At the PBEsol on HSE06 bands + SOC level, tetragonal indium gallium aluminum nitride (InGaAl₂N₄) (I4̄2m) (-1.2% biaxial strain parallel to (001)) shows a directionally averaged electron mobility at room temperature of 863.0 cm2/V·s, an electron mobility μ$_{n}$ (avg. in strained plane, T = 300 K) of 891.3 cm2/V·s, an out-of-plane component of the electron mobility μ$_{n}$ under in-plane strain (300 K) of 806.2 cm2/V·s, a p-type carrier mobility at room temperature (orientational average) of 55.65 cm2/V·s, a mean in-plane hole mobility at room temperature (plane of strain) of 57.26 cm2/V·s and a mobility of holes along the normal to the strained plane at room temperature of 52.41 cm2/V·s.